| Crystal | Symmetry | Case | Functional | Remark | Result |
|---|---|---|---|---|---|
| wurtzite GaN | P63mc | B on Ga's site next to interstitial Ga, in its lowest form at each charge | DD-r2SCAN | not checked against measurements | minimum principal component of the elastic dipole tensor, charge state +1, Fermi level at the valence band maximum (positive for expansion) 11.8 eV; middle eigenvalue of the elastic dipole tensor, charge state +1, E_F at the valence band maximum (positive for lattice expansion) 16.0 eV; highest elastic dipole principal value for the defect with charge +1, Fermi level at the top of the valence band (expansion positive) 26.6 eV |
| m-zirconium oxide | - | vanadium dopant on a zirconium site, ground-state configuration in each charge state | HSE06 hybrid DFT | not checked against measurements | minimum principal component of the elastic dipole tensor, charge state +1, Fermi level at the valence band maximum (positive for expansion) -14.2 eV; middle eigenvalue of the elastic dipole tensor, charge state +1, E_F at the valence band maximum (positive for lattice expansion) -5.1 eV; highest elastic dipole principal value for the defect with charge +1, Fermi level at the top of the valence band (expansion positive) 4.9 eV |
| HfZrO4 | Pc | C on O's site next to C on O's site, an ordered alloy, in its lowest form at each charge | DD-r2SCAN | not checked against measurements | minimum principal component of the elastic dipole tensor, charge state -2, Fermi level at the valence band maximum (positive for expansion) -0.3 eV; middle eigenvalue of the elastic dipole tensor, charge state -2, E_F at the valence band maximum (positive for lattice expansion) 9.1 eV; highest elastic dipole principal value for the defect with charge -2, Fermi level at the top of the valence band (expansion positive) 20.8 eV |
| baddeleyite-type hafnium dioxide | - | (In_Hf–F_O) defect complex, ground-state configuration in each charge state | HSEsol | not checked against measurements | minimum principal component of the elastic dipole tensor, charge state -2, Fermi level at the valence band maximum (positive for expansion) 4.9 eV; middle eigenvalue of the elastic dipole tensor, charge state -2, E_F at the valence band maximum (positive for lattice expansion) 10.4 eV; highest elastic dipole principal value for the defect with charge -2, Fermi level at the top of the valence band (expansion positive) 16.4 eV |
| B4 zinc(II) oxide | - | (S_O–N_O) defect complex, ground-state configuration in each charge state | HSE06 hybrid DFT | not checked against measurements | minimum principal component of the elastic dipole tensor, charge state -1, Fermi level at the valence band maximum (positive for expansion) 11.1 eV; middle eigenvalue of the elastic dipole tensor, charge state -1, E_F at the valence band maximum (positive for lattice expansion) 12.1 eV; highest elastic dipole principal value for the defect with charge -1, Fermi level at the top of the valence band (expansion positive) 12.3 eV |
| theta-aluminium oxide | C2/m | point defect S_i, minimum-energy geometry along the jump path | r2SCAN meta-GGA | not checked against measurements | minimum principal component of the elastic dipole tensor, charge state -2, Fermi level at the valence band maximum (positive for expansion) 3.7 eV; middle eigenvalue of the elastic dipole tensor, charge state -2, E_F at the valence band maximum (positive for lattice expansion) 31.0 eV; highest elastic dipole principal value for the defect with charge -2, Fermi level at the top of the valence band (expansion positive) 44.8 eV |
| alpha-quartz SiO2 | P3221 | C on O's site next to interstitial Cu, in its lowest form at each charge | HSEsol | the spin is unsure; the supercell may bias an open shell's anisotropy; not checked against measurements | minimum principal component of the elastic dipole tensor, charge state +1, Fermi level at the valence band maximum (positive for expansion) 1.4 eV; middle eigenvalue of the elastic dipole tensor, charge state +1, E_F at the valence band maximum (positive for lattice expansion) 1.6 eV; highest elastic dipole principal value for the defect with charge +1, Fermi level at the top of the valence band (expansion positive) 7.2 eV |
| zinc-blende gallium(III) arsenide | F-43m | (N_As–Cu_Ga) defect complex, ground-state configuration in each charge state | HSE06 hybrid DFT | - | minimum principal component of the elastic dipole tensor, charge state -1, Fermi level at the valence band maximum (positive for expansion) -19.9 eV; middle eigenvalue of the elastic dipole tensor, charge state -1, E_F at the valence band maximum (positive for lattice expansion) -14.4 eV; highest elastic dipole principal value for the defect with charge -1, Fermi level at the top of the valence band (expansion positive) -11.4 eV |
| monoclinic gallia | - | (Zr_Ga–C_O) defect complex, ground-state configuration in each charge state | DD-r2SCAN | the pair may not be bound; not checked against measurements | minimum principal component of the elastic dipole tensor, charge state +1, Fermi level at the valence band maximum (positive for expansion) 0.3 eV; middle eigenvalue of the elastic dipole tensor, charge state +1, E_F at the valence band maximum (positive for lattice expansion) 19.5 eV; highest elastic dipole principal value for the defect with charge +1, Fermi level at the top of the valence band (expansion positive) 20.0 eV |
| rutile GeO2 | P42/mnm | S on O's site next to a vacancy of O, in the lowest form on its migration path | r2SCAN meta-GGA | a rival form or path lies close; not checked against measurements | P_min (q = 0), lowest principal value of the elastic dipole tensor P_ij (P > 0 for expansion) 7.2 eV; intermediate eigenvalue of the elastic dipole tensor in charge state 0 (positive for lattice expansion) 17.6 eV; P_1 in the 0 charge state (elastic dipole principal values ordered P_1 ≥ P_2 ≥ P_3, positive for dilatation of the crystal) 20.0 eV |
| bixbyite indium sesquioxide | Ia-3 | point defect Te_O, ground-state configuration in each charge state | r2SCAN meta-GGA | not checked against measurements | minimum principal component of the elastic dipole tensor, charge state +2, Fermi level at the valence band maximum (positive for expansion) 19.8 eV; middle eigenvalue of the elastic dipole tensor, charge state +2, E_F at the valence band maximum (positive for lattice expansion) 23.9 eV; highest elastic dipole principal value for the defect with charge +2, Fermi level at the top of the valence band (expansion positive) 32.6 eV |
| wurtzite aluminium nitride | P63mc | (Zn_Al–Mg_Al) defect complex, ground-state configuration in each charge state | HSE06 hybrid DFT | the spin is unsure; not checked against measurements | minimum principal component of the elastic dipole tensor, charge state +1, Fermi level at the valence band maximum (positive for expansion) 9.9 eV; middle eigenvalue of the elastic dipole tensor, charge state +1, E_F at the valence band maximum (positive for lattice expansion) 13.1 eV; highest elastic dipole principal value for the defect with charge +1, Fermi level at the top of the valence band (expansion positive) 15.0 eV |
| cubic Y2O3 | Ia-3 | Ca on Y's site next to a vacancy of O, in its lowest form at each charge | r2SCAN meta-GGA | not checked against measurements | minimum principal component of the elastic dipole tensor, charge state -1, Fermi level at the valence band maximum (positive for expansion) 2.8 eV; middle eigenvalue of the elastic dipole tensor, charge state -1, E_F at the valence band maximum (positive for lattice expansion) 3.6 eV; highest elastic dipole principal value for the defect with charge -1, Fermi level at the top of the valence band (expansion positive) 5.5 eV |
| cuprite (dicopper oxide) | - | (Mg_Cu–Cl_O) defect complex, ground-state configuration in each charge state | HSE06 hybrid DFT | the supercell may bias an open shell's anisotropy; not checked against measurements | minimum principal component of the elastic dipole tensor, charge state -1, Fermi level at the valence band maximum (positive for expansion) -6.8 eV; middle eigenvalue of the elastic dipole tensor, charge state -1, E_F at the valence band maximum (positive for lattice expansion) -2.1 eV; highest elastic dipole principal value for the defect with charge -1, Fermi level at the top of the valence band (expansion positive) 1.8 eV |
| ZB indium(III) phosphide | - | (V_In–Ca_In) defect complex, minimum-energy geometry along the jump path | HSE06 hybrid DFT | the pair may not be bound; a rival form or path lies close; the same calculation in r2SCAN missed its lab check | minimum principal component of the elastic dipole tensor, charge state -4, Fermi level at the valence band maximum (positive for expansion) -3.9 eV; middle eigenvalue of the elastic dipole tensor, charge state -4, E_F at the valence band maximum (positive for lattice expansion) -2.0 eV; highest elastic dipole principal value for the defect with charge -4, Fermi level at the top of the valence band (expansion positive) -1.3 eV |
| 4H-SiC | P63mc | Ge on Si's site next to a vacancy of C, in its lowest form at each charge | HSE06 hybrid DFT | not checked against measurements | minimum principal component of the elastic dipole tensor, charge state +2, Fermi level at the valence band maximum (positive for expansion) -1.1 eV; middle eigenvalue of the elastic dipole tensor, charge state +2, E_F at the valence band maximum (positive for lattice expansion) 3.0 eV; highest elastic dipole principal value for the defect with charge +2, Fermi level at the top of the valence band (expansion positive) 6.2 eV |
| elemental silicon-I | - | (Pt_Si–C_Si) defect complex, ground-state configuration in each charge state | r2SCAN meta-GGA | - | P_min (q = 0), lowest principal value of the elastic dipole tensor P_ij (P > 0 for expansion) -22.8 eV; intermediate eigenvalue of the elastic dipole tensor in charge state 0 (positive for lattice expansion) -22.8 eV; P_1 in the 0 charge state (elastic dipole principal values ordered P_1 ≥ P_2 ≥ P_3, positive for dilatation of the crystal) -4.5 eV |
| ZrSiO4 | I41/amd | interstitial Pd, in the lowest form on its migration path | DFT (PBEsol) | a rival form or path lies close; not checked against measurements | P_min (q = 0), lowest principal value of the elastic dipole tensor P_ij (P > 0 for expansion) 11.7 eV; intermediate eigenvalue of the elastic dipole tensor in charge state 0 (positive for lattice expansion) 13.0 eV; P_1 in the 0 charge state (elastic dipole principal values ordered P_1 ≥ P_2 ≥ P_3, positive for dilatation of the crystal) 16.1 eV |
| hexagonal lanthanum(III) oxide | - | point defect Br_i, minimum-energy geometry along the jump path | DFT (PBEsol) | not checked against measurements | minimum principal component of the elastic dipole tensor, charge state +1, Fermi level at the valence band maximum (positive for expansion) 22.2 eV; middle eigenvalue of the elastic dipole tensor, charge state +1, E_F at the valence band maximum (positive for lattice expansion) 26.8 eV; highest elastic dipole principal value for the defect with charge +1, Fermi level at the top of the valence band (expansion positive) 30.2 eV |
| orthorhombic disilicon dinitride oxide | Cmc21 | (N_O–F_O) defect complex, ground-state configuration in each charge state | HSE06 hybrid DFT | the supercell may bias an open shell's anisotropy; not checked against measurements | minimum principal component of the elastic dipole tensor, charge state +1, Fermi level at the valence band maximum (positive for expansion) -0.4 eV; middle eigenvalue of the elastic dipole tensor, charge state +1, E_F at the valence band maximum (positive for lattice expansion) 1.0 eV; highest elastic dipole principal value for the defect with charge +1, Fermi level at the top of the valence band (expansion positive) 4.5 eV |
| zinc-blende ZnS | F-43m | Ag on Zn's site next to Cl on S's site, in its lowest form at each charge | HSE06 hybrid DFT | not checked against measurements | minimum principal component of the elastic dipole tensor, charge state +1, Fermi level at the valence band maximum (positive for expansion) 3.2 eV; middle eigenvalue of the elastic dipole tensor, charge state +1, E_F at the valence band maximum (positive for lattice expansion) 7.6 eV; highest elastic dipole principal value for the defect with charge +1, Fermi level at the top of the valence band (expansion positive) 9.0 eV |
| tetragonal hafnium orthosilicate | I41/amd | (N_O–La_Hf) defect complex, ground-state configuration in each charge state | DD-r2SCAN | the pair may not be bound; not checked against measurements | minimum principal component of the elastic dipole tensor, charge state -2, Fermi level at the valence band maximum (positive for expansion) 32.0 eV; middle eigenvalue of the elastic dipole tensor, charge state -2, E_F at the valence band maximum (positive for lattice expansion) 32.3 eV; highest elastic dipole principal value for the defect with charge -2, Fermi level at the top of the valence band (expansion positive) 37.8 eV |
| diamond-cubic germanium | Fd-3m | (S_Ge–Al_Ge) defect complex, ground-state configuration in each charge state | DD-r2SCAN | - | P_min (q = 0), lowest principal value of the elastic dipole tensor P_ij (P > 0 for expansion) -1.9 eV; intermediate eigenvalue of the elastic dipole tensor in charge state 0 (positive for lattice expansion) 4.4 eV; P_1 in the 0 charge state (elastic dipole principal values ordered P_1 ≥ P_2 ≥ P_3, positive for dilatation of the crystal) 4.4 eV |
| rhombohedral perovskite lanthanum aluminum oxide | - | (V_La–Si_Al) defect complex, ground-state configuration in each charge state | HSEsol | rough, as the host's stress is far from linear; the supercell may bias an open shell's anisotropy; not checked against measurements | minimum principal component of the elastic dipole tensor, charge state -1, Fermi level at the valence band maximum (positive for expansion) -12.9 eV; middle eigenvalue of the elastic dipole tensor, charge state -1, E_F at the valence band maximum (positive for lattice expansion) -6.3 eV; highest elastic dipole principal value for the defect with charge -1, Fermi level at the top of the valence band (expansion positive) -4.3 eV |
| β-trisilicon tetranitride | P63/m | (Ti_Si–Mg_Si) defect complex, ground-state configuration in each charge state | DD-r2SCAN | not checked against measurements | P_min (q = 0), lowest principal value of the elastic dipole tensor P_ij (P > 0 for expansion) 9.6 eV; intermediate eigenvalue of the elastic dipole tensor in charge state 0 (positive for lattice expansion) 20.4 eV; P_1 in the 0 charge state (elastic dipole principal values ordered P_1 ≥ P_2 ≥ P_3, positive for dilatation of the crystal) 35.0 eV |